Calculated properties

| Formula | Space group | Case | Method | Remark | Result | lab value |
|---|---|---|---|---|---|---|
| Ba4Bi2Se (barium bismuth selenide) | I-42d, no. 122 | - | QSGW with the vertex | - | band gap by QSGW with the vertex 1.70 eV; least direct gap by QSGW with the vertex 1.70 eV | - |
| NiHg3Pb | R-3m | - | r2SCAN | - | density 12.28 g/cm³; energy above competing phases 76 meV/atom; cohesive energy 1.70 eV/atom; states at Fermi level 0.57 per eV per atom | - |
| CsBa2Sr2Ca2H5S4(101) | I4/mmm, no. 139 | - | r2SCAN | - | surface energy 0.58 J/m2 | - |
| Cu3AuGaAl3O8 | R-3m, no. 166 | - | r2SCAN | - | shear modulus 83 GPa; Young's modulus 218 GPa | - |
| Ni2Ge (nickel germanide) | P63/mmc, no. 194 | (0001) surface | r2SCAN | on (0001), next to Ni | barrier to splitting adsorbed H2S in r2SCAN 0.44 eV; energy of H2S's fragments side by side in r2SCAN -1.50 eV; transition-state energy for splitting H2S in r2SCAN -0.64 eV | - |
| Nb2InC MAX phase | - | - | r2SCAN+rVV10 | - | density 8.28 g/cm³; cohesive energy 6.52 eV/atom; states at Fermi level 0.422 per eV per atom | density 8.3 g/cm³ (theoretical density from lattice parameters) |
| SnPO4 | C2/m, no. 12 | - | HSE06 | - | calculated least direct gap 4.93 eV; density 4.35 g/cm³ | - |
| BiMg2InO6 | R3 | - | HSE06 | - | calculated least direct gap 3.19 eV; density 6.60 g/cm³; energy above competing phases 26 meV/atom | - |